Computed values

1. gas-phase dissociative attachment (e + CH2FCH2F → F + CH2FCH2⁻, anion made up of weakly associated fragments), parent molecule: 1,2-difluoroethane: ωB97M-V//ωB97X-D3(BJ) (remark: not checked against measurements) thermochemical reaction threshold ΔE(0 K) 2.99 eV
2. gas-phase dissociative electron attachment e⁻ + InMe(NEt2) → In(NEt2)⁻ + CH3: B2GP-PLYP-D3(BJ)//ωB97X-D3(BJ) (remark: not checked against measurements) thermochemical reaction threshold ΔE(0 K) 0.60 eV
3. gas-phase dissociative ionization e⁻ + MoCl3(PMe3)2 → MoCl2(PMe3)2 + Cl⁺ + 2 e⁻: r2SCAN-D4//ωB97X-D3(BJ) (remark: not checked against measurements; a ground state's spin is unsure) thermochemical reaction threshold ΔE(0 K) 16.80 eV
4. loss of F⁻ from WF2(NH2) on gas-phase electron attachment to leave neutral WF(NH2): B2GP-PLYP-D3(BJ)//ωB97X-D3(BJ) (remark: not checked against measurements; a ground state's spin is unsure) thermochemical reaction threshold ΔE(0 K) 2.42 eV
5. gas-phase dissociative electron attachment e⁻ + Ta(NtBu)(OH) → Ta(OH) + NtBu⁻: B2GP-PLYP-D3(BJ)//ωB97X-D3(BJ) (remark: not checked against measurements; spin-contaminated) thermochemical reaction threshold ΔE(0 K) 6.18 eV
6. the gas-phase dissociative ionization e⁻ + Sn(OAc) → Sn + OAc⁺ (rearranged) + 2 e⁻: B2GP-PLYP-D3(BJ)//ωB97X-D3(BJ) (remark: not checked against measurements; an atom's spin-orbit lowering may be too small) thermochemical reaction threshold ΔE(0 K) 11.67 eV
7. gas-phase dissociative electron attachment e⁻ + RuCpMe → RuCp + CH3⁻: PBE0-D3(BJ)//ωB97X-D3(BJ) (remark: not checked against measurements) thermochemical reaction threshold ΔE(0 K) 2.95 eV
8. dissociative attachment process e + MoCl5(NCO) → Cl + MoCl4(NCO)⁻ in the gas phase: r2SCAN-D4//ωB97X-D3(BJ) (remark: not checked against measurements) thermochemical reaction threshold ΔE(0 K) -2.07 eV
9. gas-phase dissociative attachment (e + Ag(C2H4) → C2H4 + Ag⁻): r2SCAN-D4//ωB97X-D3(BJ) (remark: not checked against measurements) thermochemical reaction threshold ΔE(0 K) -1.04 eV
10. gas-phase dissociative ionization e⁻ + GeMe2(OMe) → GeMe2⁺ + OCH3 + 2 e⁻: B2GP-PLYP-D3(BJ)//ωB97X-D3(BJ) (remark: not checked against measurements) thermochemical reaction threshold ΔE(0 K) 10.54 eV
11. loss of Cl⁻ from MoCl4Br on gas-phase electron attachment to leave neutral MoCl3Br: ωB97M-V//ωB97X-D3(BJ) (remark: not checked against measurements) thermochemical reaction threshold ΔE(0 K) -1.90 eV
12. gas-phase dissociative ionization e⁻ + CF3COMe → CF3⁺ + CH3CO + 2 e⁻, parent molecule: 1,1,1-trifluoroacetone: r2SCAN-D4//ωB97X-D3(BJ) thermochemical reaction threshold ΔE(0 K) 12.44 eV